Simulation summary

DFT-r2SCAN run on Ti8NiAg3 [P4/mmm] finished: ρλ along the worst axis = 23.5 ×10⁻¹⁶ Ω m²
DFT-r2SCAN run on Pt3Si (platinum silicide) [P4/mbm] finished: ρλ along the worst axis = 52.6 ×10⁻¹⁶ Ω m²